First-principles data

Compound  Space group  System  Method  Remark  Result
YScAu$_2$Si$_2$  P3m1, trigonal  pressure: 8 GPa  WC  -  near-Fermi-level density of states (DOS, window half-width ≈ 0.2 eV) 0.395 states/eV per atom
Ti3RuCoCu  I4/mmm  I4/mmm order with 100% unlike pairs  DFT (PBEsol)  -  cell volume per atom 14 Å^3/atom
SrCo$_2$GeP  Fmm2, orthorhombic  ordered, space group I4mm  DFT (PBEsol)  -  a 5.337 angstrom; unit cell dimension b 5.338 angstrom; unit-cell parameter c 11.64 angstrom; ρ$_{calc}$ 6.188 g cm⁻³; mean nearest-neighbor separation 2.394 angstrom
Hf$_2$PdSb$_3$  P$\bar{4}$m2, tetragonal  -  BLYP  -  cell volume per atom 24 Å^3/atom
HfPt$_2$S$_2$Se$_4$  P3m1, trigonal  -0.8% (0001) biaxial strain  r²SCAN+D3(BJ)  -  energy difference ΔE with respect to the unstrained lattice 1.561 meV per atom; avg. in-plane stress (+ = tension) -1.423 GPa
AuAg$_4$  I4/m, tetragonal  -  DFT-LDA  without LO-TO splitting  highest Γ-point phonon frequency 184 1/cm
triclinic Ag$_2$Mo$_2$O$_7$  -  (100) biaxial strain, ε$_∥$ = +2%, ε$_⊥$ = 0  DFT (PBEsol)  doubtful  orientationally averaged effective hole mass (harmonic average) 2.045 m₀
TiCl$_3$  -  sheet, uniaxial ε = +1% along the shortest lattice translation  DFT (r2SCAN)  -  electron affinity χ 5.2 eV